Computed values

K<sub>2</sub>Nd<sub>2</sub>OTe<sub>2</sub> [I4/mmm]
functional: r²SCAN
E<sub>form</sub>: -1.79 eV/atom

Co<sub>2</sub>Ru<sub>5</sub> [Cmc2<sub>1</sub>]
functional: r²SCAN
E<sub>form</sub>: 0.04 eV/atom

Fe6CoRh2 [I4/mmm]
functional: r²SCAN
E<sub>form</sub>: -0.18 eV/atom

bismuth dioxide [C2/c]
functional: r²SCAN
E<sub>form</sub>: -1.10 eV/atom